DFT results

Q: What does r2SCAN-L give for Ga2Cu2Pa in I4/mmm?
A: The magnetisation is 0.00 T and the size of the spin polarisation at Fermi level is 0.00 %.